Calculated properties

At the HSE06 hybrid DFT level, cubic LiMgCuSn (F-43m, cubic) shows a density of 5.30 g/cc.
According to r2SCAN meta-GGA, rhombohedral MoO3 (R3, rhombohedral) has a density of 4.43 g/cc, an energy relative to competing phases of 6 meV per atom and a cohesive energy per atom of 5.60 eV/atom. When MoO3 (molybdite, Pnma) is measured, the density is 4.71 g/cm³ (299 K, X-ray density). When MoO3 (orthorhombic, Pnma) is measured, the cohesive energy is 2136 kJ/mol (atomization energy at 0 K).
At the r2SCAN+U level, triclinic Cu11V6O26 (P-1, triclinic) shows a density of 4.78 g/cc and an energy relative to competing phases of 6 meV per atom. In the lab, it shows a density of 4.776 g/cm³ (fingerite, from X-ray cell).
At the r2SCAN+rVV10 level, orthorhombic CsSi3As3 (Pmn21, orthorhombic) shows a density of 3.87 g/cc, an energy relative to competing phases of 22 meV per atom and a cohesive energy per atom of 3.81 eV/atom.
According to r2SCAN meta-GGA, Rb3CuSiTe4 (P212121) has a density of 4.32 g/cc, an energy relative to competing phases of 36 meV per atom and a cohesive energy per atom of 2.97 eV/atom.
At the r2SCAN meta-GGA level, Y2Zn15Al2 (R-3m) shows a density of 6.79 g/cc, an energy relative to competing phases of 1 meV per atom, a cohesive energy per atom of 2.25 eV/atom and a density of states at the Fermi level of 0.17 per eV per atom.
At the r2SCAN meta-GGA level, orthorhombic Pd3Au2Cd (Cmmm, orthorhombic) shows a density of 13.92 g/cc, an energy relative to competing phases of -5 meV per atom, a cohesive energy per atom of 3.64 eV/atom and a density of states at the Fermi level of 0.24 per eV per atom.
According to r2SCAN meta-GGA, K2Sc2Se3 (R-3m) has a density of 3.32 g/cc, an energy relative to competing phases of 52 meV per atom, a cohesive energy per atom of 4.04 eV/atom and a density of states at the Fermi level of 0.41 per eV per atom.
According to r2SCAN+D4, orthorhombic NbZnSi (Cmcm, orthorhombic) has a density of 6.74 g/cc, an energy relative to competing phases of 156 meV per atom and a density of states at the Fermi level of 0.65 per eV per atom.
According to r2SCAN meta-GGA, orthorhombic W2Re4Ir (Cmcm, orthorhombic) has a density of 20.67 g/cc, an energy relative to competing phases of 163 meV per atom, a cohesive energy per atom of 7.58 eV/atom and a density of states at the Fermi level of 0.95 per eV per atom.
According to r2SCAN meta-GGA, MoSi2CN3 (R3m) has a density of 4.50 g/cc, an energy relative to competing phases of 344 meV per atom and a cohesive energy per atom of 5.89 eV/atom.
At the r2SCAN+rVV10 level, monoclinic AgMgBe2AlTe5 (C2, monoclinic) shows a density of 4.93 g/cc, an energy relative to competing phases of 40 meV per atom and a cohesive energy per atom of 3.41 eV/atom.
According to r2SCAN meta-GGA, Cu4MgNb2Te8 (C222) has a density of 5.41 g/cc, an energy relative to competing phases of 62 meV per atom and a cohesive energy per atom of 3.63 eV/atom.
At the DFT (PBEsol) level, rutile RhO2 shows a density of 7.30 g/cc, an energy relative to competing phases of -246 meV per atom and a density of states at the Fermi level of 0.58 per eV per atom. Measurements on it find a density of 7.2 g/cm³.
According to rev-vdW-DF2, tetragonal KLiMgSbP (P4/nmm, tetragonal) has a density of 3.19 g/cc, an energy relative to competing phases of 36 meV per atom and a density of states at the Fermi level of 0.14 per eV per atom.
According to DFT (PBEsol), cubic VWTc2 (Fm-3m, cubic) has a density of 12.60 g/cc, an energy relative to competing phases of 12 meV per atom and a density of states at the Fermi level of 0.88 per eV per atom.
According to r2SCAN+rVV10, orthorhombic CaSn2S4 (Cmmm, orthorhombic) has a density of 4.17 g/cc, an energy relative to competing phases of 196 meV per atom, a cohesive energy per atom of 3.95 eV/atom and a density of states at the Fermi level of 0.26 per eV per atom.
According to r2SCAN meta-GGA, RbTlAl2O4 (R3) has a density of 5.56 g/cc, an energy relative to competing phases of 4 meV per atom and a cohesive energy per atom of 5.23 eV/atom.
At the r2SCAN meta-GGA level, ScZrTiB6 (P6mm) shows a density of 4.79 g/cc, an energy relative to competing phases of 11 meV per atom, a cohesive energy per atom of 6.75 eV/atom and a density of states at the Fermi level of 0.18 per eV per atom.
According to r2SCAN+U, triclinic Fe2Pt2O7 (P-1, triclinic) has a density of 8.53 g/cc and an energy relative to competing phases of 79 meV per atom.
According to r2SCAN meta-GGA, monoclinic ZnAl4ZrN6 (Cm, monoclinic) has a density of 4.24 g/cc and a cohesive energy per atom of 5.59 eV/atom.
At the r2SCAN meta-GGA level, rhombohedral Cu9Au5 (R-3m, rhombohedral) shows a density of 13.25 g/cc, an energy relative to competing phases of 111 meV per atom, a cohesive energy per atom of 3.66 eV/atom and a density of states at the Fermi level of 0.33 per eV per atom.
According to r2SCAN meta-GGA, MgFe2As2 (P-4m2) has a density of 4.77 g/cc, an energy relative to competing phases of 97 meV per atom and a cohesive energy per atom of 3.58 eV/atom.
At the r2SCAN meta-GGA level, hexagonal TaSi2 shows a density of 9.11 g/cc, an energy relative to competing phases of -104 meV per atom, a cohesive energy per atom of 6.22 eV/atom and a density of states at the Fermi level of 0.31 per eV per atom. Experiment gives TaSi2 (P6422) a density of 9.14 g/cm³ (given as specific gravity).
At the r2SCAN+rVV10 level, orthorhombic NO2F (Fdd2, orthorhombic) shows a density of 2.02 g/cc, an energy relative to competing phases of -132 meV per atom and a cohesive energy per atom of 3.37 eV/atom. Experimentally, NO2F (solid) has a density of 1.92 g/cm³.
At the r2SCAN+rVV10 level, cubic Cs2RbBiTe3 (P213, cubic) shows a density of 4.72 g/cc, an energy relative to competing phases of -3 meV per atom and a cohesive energy per atom of 2.76 eV/atom.
According to r2SCAN+rVV10, hexagonal CaAl2 (P6/mmm, hexagonal) has a density of 2.32 g/cc, an energy relative to competing phases of 85 meV per atom, a cohesive energy per atom of 3.53 eV/atom and a density of states at the Fermi level of 0.41 per eV per atom. In the lab, CaAl2 (Fd-3m) shows a density of 2.405 g/cm³ (X-ray density).
At the rev-vdW-DF2 level, triclinic (As2F2)(AsCl3)6 (P-1, triclinic) shows a density of 2.55 g/cc and an energy relative to competing phases of 87 meV per atom.
According to r2SCAN meta-GGA, rhombohedral Be2AlNbO6 (R-3, rhombohedral) has a density of 4.35 g/cc, an energy relative to competing phases of 136 meV per atom and a cohesive energy per atom of 6.38 eV/atom.
At the rev-vdW-DF2 level, monoclinic Sn4Ge4SeS7 (P21, monoclinic) shows a density of 4.80 g/cc and an energy relative to competing phases of 13 meV per atom.
At the r2SCAN meta-GGA level, hexagonal Mn2SbTe (P-6m2, hexagonal) shows a density of 6.37 g/cc, an energy relative to competing phases of 108 meV per atom, a cohesive energy per atom of 3.13 eV/atom and a density of states at the Fermi level of 0.32 per eV per atom.
At the r2SCAN meta-GGA level, Si3Te5S (P21/c) shows a density of 4.23 g/cc, an energy relative to competing phases of 21 meV per atom and a cohesive energy per atom of 3.34 eV/atom.